## MoCrF₆ (Fm3̄m)
DFT (r2SCAN) results
magnetic moment: 0.0 μB per atom

## Ni₂CaO₅ (P1̄)
r2SCAN+U results
magnetic moment: 0.0 μB per atom

## KAuS2 (Pmmm)
DFT-PBEsol results
magnetic moment: 0.0 μB per atom

## AlZrFe₂ (Fm3̄m)
DFT-PBE results
magnetic moment: 0.2 μB per atom

## CuBaGe (P6₃/mmc)
DFT (r2SCAN) results
magnetic moment: 0.0 μB per atom

## Fe₂Mn₃O₆ (C2/m)
r2SCAN+U results
magnetic moment: 0.5 μB per atom

## CuMgGe (P4/nmm)
DFT-PBE results
magnetic moment: 0.0 μB per atom

## KNaO (Fddd)
DFT (r2SCAN) results
magnetic moment: 0.0 μB per atom

## In₃Au₂Sb (I4̄2d)
DFT (r2SCAN) results
magnetic moment: 0.0 μB per atom

## Cr₅BaSe₈ (C2/m)
DFT-PBE results
magnetic moment: 0.0 μB per atom

## NiCaO₃ (P6₃mc)
DFT (r2SCAN) results
magnetic moment: 0.0 μB per atom

## PdRuBaSb₂ (P4/nmm)
DFT (r2SCAN) results
magnetic moment: 0.0 μB per atom

## BeOs (Pm3̄m)
DFT-PBE results
magnetic moment: 0.0 μB per atom

## In₇La (P4/mmm)
DFT (r2SCAN) results
magnetic moment: 0.0 μB per atom

## V₄NF₅ (C2)
r2SCAN+U results
magnetic moment: 0.0 μB per atom

## Li4V3O7 (P1)
r2SCAN+U results
magnetic moment: 0.1 μB per atom

## AlB2-type YB2 (P6/mmm)
DFT-PBE results
magnetic moment: 0.0 μB per atom

## NaBe2F5 (Cc)
DFT (r2SCAN) results
magnetic moment: 0.0 μB per atom

## W4Ga (R-3m)
DFT (r2SCAN) results
magnetic moment: 0.0 μB per atom

## PCl₉ (C2)
r2SCAN+rVV10 results
magnetic moment: 0.0 μB per atom

## 3R delafossite CuYO₂
r2SCAN+rVV10 results
magnetic moment: 0.0 μB per atom

## t-Te
r2SCAN+D4 results
magnetic moment: 0.0 μB per atom

## V₅Li₂F₁₂ (R3̄)
r2SCAN+U results
remark: the magnetic order is undecided
magnetic moment: 0.2 μB per atom

## VKP (P4/nmm)
DFT (r2SCAN) results
magnetic moment: 0.0 μB per atom